Within hybrid DFT (HSE06), a Ge dangling bond (backed by three Ge) with added H near the interface of HfO2 on Ge(001) (0.4 Å into the Ge from interface 1, the upper (001) face of Ge against HfO2) (remark: one site in one model; a lower structure may be missing; not checked against measurements) is found to have a defect binding energy (positive if binding is favorable) relative to H_i placed 5.3 Å inside the Ge, with the Fermi energy at the VBM of Ge of 1.56 eV, a binding energy Eb vs. H_i located 5.3 Å into the Ge (EF at mid-gap of Ge, positive = bound) of 1.64 eV and a binding energy with respect to the hydrogen interstitial 5.3 Å deep in the germanium (positive when bound) for a Fermi level at the germanium conduction band edge of 1.16 eV.